When Cu migration by the interstitial mechanism in ZrC (Fm-3m) is calculated with PBEsol on r²SCAN geometries (remark: not checked against measurements), the migration barrier (in all three dimensions) is 1.34 eV and the solution energy at the highest saddle (against bulk Cu) is 6.26 eV.
We ran HSE06 on the H_{i}–H_{i} center in 4H-SiC (4H polytype, charge -1, spin 1/2, about C1 symmetry, nucleus: C with 4 Si at 1.86 to 1.90 Å and 1 H at 2.00 Å, 2.0 Å from the atom with the most spin) (remark: this charge is never the stable one) and found that its principal ¹³C hyperfine value (smallest in size) is 17.1 MHz, its principal ¹³C hyperfine value (middle in size) is 17.2 MHz, its principal ¹³C hyperfine value (largest in size) is 35.4 MHz and its core-polarization part of the isotropic ¹³C hyperfine coupling is -5.41 MHz.
We ran binary-encounter-Bethe (BEB) theory on Hartree-Fock orbitals with an ωB97M-V threshold on gaseous BH3(OH2) (name: aquatrihydridoboron) (remark: not checked against measurements) and found that its peak total electron-impact ionization cross section is 5.56 Å² and its electron energy at the peak of the ionization cross section is 74 eV.
When the reaction CHCC(C)CHCHC* → CCHCHC(C)CC* + H* on Ir(211) is calculated with harmonic transition-state theory on rev-vdW-DF2 (remark: this method missed its lab check on barriers), the log10 of the forward rate constant in s⁻¹ (200 °C) is 5.0, the log10 of the forward rate constant in s⁻¹ (300 °C) is 6.5, the log10 of the forward rate constant in s⁻¹ (400 °C) is 7.6 and the log10 of the backward rate constant in s⁻¹ (300 °C, per site at unit coverages) is 5.8.
When an O atom (bonded to 4 In; to 3 In without the defect; 3.86 Å from the defect) at an O vacancy (charge 0; the missing O was bonded to 1 In and 2 Ga; nearest metals Ga at 2.0 Å, In at 2.1 Å, Ga at 2.3 Å, In at 2.4 Å and In at 3.2 Å) in amorphous InGaO_x (In/Ga = 2/1) is calculated with r2SCAN (remark: not checked against measurements; a learned potential made the glass; with the core hole its sign may differ), the initial-state O 1s binding-energy shift (relative to its element's mean in the defect-free film) is 0.61 eV and the initial-state O 1s binding-energy shift (relative to the same atom without the defect) is 0.30 eV.
We ran transition-state theory on r²SCAN+rVV10 on the reaction C4H12NSi* + H2 → C4H13NSi + H* at a full inhibitor layer of bis(dimethylamino)dimethylsilane (bound by SiMe2(NMe2)2 + H* → SiC4H12N* + C2H7N; 2.0 per nm²) on non-crystalline TiO2 with 4.1 surface OH groups per square nanometer (cell footprint 1.46 nm², gas pressure set to 10 Pa) (remark: this method missed its lab check on layers' densities and losses; one patch of a glass that a learned potential made; the loss may only thin the layer; the saddle covers only part of the step; with estimated vibrations) and found that its log10 of the net rate per site in s⁻¹, ignoring competing reactions (150 °C) is -22.5, its log10 of the net rate per site in s⁻¹, ignoring competing reactions (250 °C) is -17.8, its log10 of the net rate per site in s⁻¹, ignoring competing reactions (350 °C) is -14.7 and its log10 of the net rate per site in s⁻¹, ignoring competing reactions (450 °C) is -12.4.
When cyclo[C(CH2CH3)(SiH2)CHCHCHCH] on Ni-terminated δ-Ni2Si(100) (axes b < a < c) is calculated with RPBE//rev-vdW-DF2 (remark: the same calculation in rev-vdW-DF2 missed its lab check), the formation energy (against CH4(g), SiH4(g) and H2(g)) is 6.95 eV.
We ran r²SCAN-D4//ωB97X-D3(BJ) on the gas-phase dissociative ionization e⁻ + MgF(OH) → Mg(OH)⁺ + F + 2 e⁻ (remark: not checked against measurements) and found that its thermochemical threshold energy at 0 K is 13.39 eV.
We ran r²SCAN+rVV10 on the reaction C3H9OSi* + H* → C3H10OSi at a full inhibitor layer of (dimethylamino)trimethylsilane (bound by SiMe3(NMe2) + H* → SiC3H9* + C2H7N; 3.9 per nm²) on non-crystalline Ta2O5 with 4.7 surface OH groups per square nanometer (A = 1.27 nm² per cell) (remark: this method missed its lab check on layers' densities and losses; one patch of a glass that a learned potential made; the slab has a lower form) and found that its activation barrier is 1.22 eV, its reaction energy (to the adsorbed products) is 0.63 eV, its reaction energy (to the separated products) is 1.61 eV and its desorption energy of the gaseous product is 0.98 eV.
We ran transition-state theory with Eckart tunneling on PBE0-D3(BJ)//ωB97X-D3(BJ) on the protonolysis reaction TiF4 + (CH3)2NNH2 → Ti(CH3N(CH3)NH)F3 + HF in the gas phase (remark: the same calculation in ωB97M-V missed its lab check on rates) and found that its log10 of the rate constant in cm³ molecule⁻¹ s⁻¹ (100 °C, high-pressure limit) is -18.2, its log10 of the rate constant in cm³ molecule⁻¹ s⁻¹ (200 °C, high-pressure limit) is -17.5, its log10 of the rate constant in cm³ molecule⁻¹ s⁻¹ (300 °C, high-pressure limit) is -16.9 and its log10 of the rate constant in cm³ molecule⁻¹ s⁻¹ (400 °C, high-pressure limit) is -16.5.
We ran rev-vdW-DF2//r²SCAN+rVV10 on the reaction HfCl4 → HfCl3* + Cl* at a full inhibitor layer of 2,2,6,6-tetramethyl-3,5-heptanedione (enol) (bound by Hthd → C11H19O2* + ½ H2; 1.3 per nm²) on bare W(110) (1.48 nm² cell) (remark: not checked against measurements; the top may be a constrained point on the way into the layer) and found that its transition-state energy (relative to the separated reactants) is 0.35 eV and its shift of the transition-state energy by the inhibitor (inhibited less uninhibited surface, each at its best site) is 2.97 eV.
We ran HSE06 on r²SCAN+rVV10 geometries on cobalt-doped tetragonal Hf0.5Zr0.5O2 (space group P42/nmc) with Co on 6.25% of its cation sites and compensating vacancies on 3.12% of its O sites (fully relaxed, single Hf15Zr15Co2O62 SQS) (remark: the same calculation in r2SCAN+rVV10 missed its lab check) and found that its energy relative to the polar Pca21 phase is 5.2 meV per formula unit.
When Y on Zn's site in ZnInGaO4 (R3m) (ordered model, charge +1, no free-carrier scattering, averaged over directions) is calculated with HSE06 (partly with r²SCAN force constants) + T-matrix and Boltzmann transport (remark: the same calculation in r2SCAN missed its lab check on dopants that give free carriers; the defect's scattering is probably a little low; the real, disordered material conducts heat much less well), the lattice thermal conductivity at 300 K (1e17 defects/cm³) is 25.4 W/(m K), the lattice thermal conductivity at 300 K (1e18 defects/cm³) is 25.3 W/(m K), the lattice thermal conductivity at 300 K (1e19 defects/cm³) is 24.7 W/(m K), the lattice thermal conductivity at 300 K (1e20 defects/cm³) is 21.2 W/(m K) and the lattice thermal conductivity at 300 K (1e21 defects/cm³) is 12.9 W/(m K).
We ran RPBE ΔSCF on r²SCAN+rVV10 geometries on a surface O atom (bonded to 3 Ru, and to Ti of the adsorbate; 0.4 Å above the adsorbate-free surface's top heavy atom; one of 2 alike) beside the adsorbed product of the step TiCl4 → TiCl3* + Cl* on Ru(0001)-(2×2) with 0.25 ML of O in hcp sites (adsorption density 0.99 nm⁻²) (remark: its lab check passed, but had no case like this; the product may have lower forms) and found that its core-level O 1s binding energy (from the Fermi level, calibrated to one measured line) is 530.24 eV.
When a Ga atom (bonded to 4 O at 1.84 to 1.90 Å; 2.0 Å into the amorphous InGaZnO4 from the interface) in a stack of amorphous SiO2 film on amorphous InGaZnO4 is calculated with HSE06 ΔSCF (remark: atoms' shifts narrowly missed their lab check; one small model of the interface), the core-level Ga 2p binding-energy shift (relative to the mean line inside the amorphous InGaZnO4) is -0.20 eV.
We ran LDA on layered hexagonal (held flat) AlN with Nd on 25% of the cation sites (stress-free, one quasi-random Al36Nd12N48 cell) (remark: the same calculation in HSE06 missed its lab check; 4f levels left out) and found that its theoretical band gap (counting any defect levels) is 1.6 eV.
We ran PBEsol + Boltzmann transport with a constant mean free path on ScNi4As2 (P42/mnm) (r2SCAN structure) (remark: the same calculation in r2SCAN missed its lab check; the mean Hall coefficient's sign depends on the scattering that is assumed; so anisotropic that a polycrystal's value can lie far from the mean) and found that its ordinary weak-field Hall coefficient at 295 K (negative if electron-like) (field along a) is -2.59 ×10⁻¹⁰ m³/C, its ordinary weak-field Hall coefficient at 295 K (negative if electron-like) (field along c) is -0.920 ×10⁻¹⁰ m³/C and its ordinary weak-field Hall coefficient at 295 K (negative if electron-like) (averaged over directions) is -2.04 ×10⁻¹⁰ m³/C.
We ran HSE06 on the Fe_{i}–In_{Si} center in diamond cubic Si (Fd-3m) (charge 0, spin 3/2, about C2v symmetry, nucleus: Si with 4 Si at 2.35 to 2.36 Å, 5.95 Å from the atom with the most spin, mean of 2 alike) (remark: the isotropic part lacks core polarization) and found that its principal ²⁹Si hyperfine value (smallest in size) is -3.12 MHz, its principal ²⁹Si hyperfine value (middle in size) is -3.16 MHz and its principal ²⁹Si hyperfine value (largest in size) is -4.32 MHz.
When a Zn atom (bonded to 4 O; 3.55 Å from the defect) at an O vacancy (charge +2; the missing O was bonded to 2 In and 1 Ga; nearest metals In at 2.3 Å, In at 2.4 Å, Ga at 2.6 Å, Zn at 3.4 Å and Ga at 3.5 Å) in amorphous In-Ga-Zn oxide (In:Ga:Zn = 3:1:2) is calculated with LAK on r²SCAN geometries (remark: such values missed their lab check; a learned potential made the glass; the sign means little, as η is near 1), the quadrupole coupling C_Q of ⁶⁷Zn is -11.5 MHz.
When gaseous InCl3(NCMe) (name: (acetonitrile)trichloroindium) is calculated with ωB97M-V//ωB97X-D3(BJ), the change in the cation's energy on relaxing from the neutral's geometry is -1.03 eV.
When the reaction N-H* + HfCp(NMe2)3 → N-Hf(C5H5)(NMe2)2* + HNMe2 (HfCp(NMe2)3 = (cyclopentadienyl)tris(dimethylamido)hafnium) at a full inhibitor layer of trichloro(propyl)silane (bound by Si(nPr)Cl3 + H* → SiC3H7Cl2* + HCl; 2.6 per nm²) on amorphous Si3N4 with 4.3 NH2 and 4.3 NH per nm² (1.16 nm² cell) is calculated with rev-vdW-DF2//r²SCAN+rVV10 (remark: not checked against measurements; from a constrained structure, not a true saddle; its edge-sharing tetrahedra may be unusually reactive; one patch of a glass that a learned potential made; the slab has a lower form), the transition-state energy (relative to the separated reactants) is 2.90 eV, the activation barrier (from the adsorbed state) is 3.59 eV and the shift of the transition-state energy by the inhibitor (inhibited less uninhibited surface, each at its best site) is 3.20 eV.
When GaP (F-43m) (in tension along [110], other stresses relaxed) is calculated with r2SCAN, the true tensile stress (at 1% tensile strain) is 1.44 GPa, the true tensile stress (at 2.5% tensile strain) is 3.48 GPa, the true tensile stress (at 5% tensile strain) is 6.57 GPa, the true tensile stress (at 7.5% tensile strain) is 9.19 GPa, the true tensile stress (at 10% tensile strain) is 11.4 GPa and the true tensile stress (at 12.5% tensile strain) is 13.2 GPa.
We ran ωB97M-V//ωB97X-D3(BJ) on the gas-phase dissociation ZnEt(NHtBu)⁺ → Zn(NHtBu) + C2H5⁺ (remark: not checked against measurements) and found that its dissociation energy at 0 K is 3.42 eV.
We ran PBE0-D3(BJ)/SMD//B3LYP-D4 on the aqueous cleavage of the Hf-O bond of Hf(OH)3-OTi(OH)3 (a cluster model of doped or mixed HfO2) by HF with H3O⁺ (3 extra explicit H2O, [preassociated etchant] = 1 M, via initial coordination of the entering group to the metal) (remark: this method missed its lab check; the change with temperature is unreliable; rough, as its top isn't a saddle; the metal has fewer neighbors than in many solids, so may react far more easily than its film; the metal may hold too few waters; ωB97M-V's barriers on metals are below measured ones; forms with a further bridge, which can be much lower, were left out) and found that its log10 of the Eyring rate per bond in s⁻¹ (80 °C, 1 mol/L of preassociated etchant) is 3.8.
When the (110) facet of monoclinic ZrO2 (space group P21/c) (bare, lowest termination found) is calculated with r²SCAN+rVV10 (remark: not checked against measurements), the surface energy is 1.72 J/m².
When the rupture of the Si–N linkage of Si(NH2)2F–NHSiH3 (a molecular model of silicon nitride) on reaction with the F⁻ ion in water (2 additional explicit water molecules, 1 M etchant, associative mechanism) is calculated with PBE0-D3(BJ)/SMD//B3LYP-D4 (remark: this method missed its lab check; ωB97M-V's Si-N barriers are far below those from measured etch rates), the Gibbs energy barrier at 25 °C (largest rise from the reactants or any minimum reached first, even off the path) is 74.7 kJ/mol and the log10 of the Eyring rate per bond in s⁻¹ (25 °C, 1 mol/L of etchant) is -0.3.
We ran RPBE//rev-vdW-DF2 on adsorbed MoO2Cl2 on Si-terminated tetragonal MoSi2(112) (remark: the same calculation in rev-vdW-DF2 missed its lab check; some starts fell apart, so it may be short-lived) and found that its adsorption energy (negative if bound) is -1.40 eV and its formation energy (against Mo(s), HCl(g), H2O(g) and H2(g)) is -2.14 eV.
We ran HSE06 on r²SCAN geometries on an In atom (bonded to 5 O at 2.07 to 2.17 Å) in a-InGaZnO (In:Ga:Zn = 4:2:3) (pristine structure from quench run 3) (remark: such values missed their lab check, which had only other elements; a learned potential made the glass) and found that its quadrupole coupling C_Q of ¹¹⁵In is -270 MHz.
We ran rev-vdW-DF2 on the reaction iPr-amd* + HI* → HiPr-amd* + I* on Co(0001) (HiPr-amd: N,N'-diisopropylacetamidine, iPr-amd: N,N'-diisopropylacetamidinate) (remark: not checked against measurements) and found that its reaction energy (each species adsorbed separately) is -1.71 eV.
We ran r²SCAN-D4//PBE0-D3(BJ) on the gas-phase reaction Hf(CH3O)(MeCp)2(CH3) → Hf(CH3O)(MeCp)(CH3) + MeCp (remark: not checked against measurements) and found that its reaction enthalpy at 298 K is 366.8 kJ/mol.
When an α-In2Se3 monolayer (biaxial strain: +2%, starting geometry for relaxation: polar, metal coordination: 4 (bottom), 6 (top)) is calculated with r²SCAN+rVV10 (remark: not checked against measurements), the lattice constant is 4.112 Å, the thickness between its outer atomic planes is 6.65 Å, the height of the middle anion above the metals' mean is 0.426 Å, the out-of-plane 2D polarization (positive upward) is -11.71 pC/m, the electrostatic potential step (vacuum above minus below) is -1.323 V and the mean in-plane 2D stress (positive if tensile) is 1.94 N/m.
When the reaction GaMe3 → GaMe2* + Me* (GaMe3 = trimethylgallium) on amorphous Al2O3 with 7.2 OH per nm² (1.11 nm² cell, gas at 10 Pa) is calculated with transition-state theory on ωB97M-V//r²SCAN+rVV10 (remark: r2SCAN+rVV10 missed its lab check on sticking probabilities; includes a surface proton's move; one patch of a glass that a learned potential made; other bonds change too; the product can fall back, so it assumes a further step that takes 1 s; the slab has a lower form; with estimated vibrations), the log10 of the net rate per site in s⁻¹, ignoring competing reactions (150 °C) is -8.1, the log10 of the net rate per site in s⁻¹, ignoring competing reactions (250 °C) is -8.9, the log10 of the net rate per site in s⁻¹, ignoring competing reactions (350 °C) is -9.8 and the log10 of the net rate per site in s⁻¹, ignoring competing reactions (450 °C) is -10.4.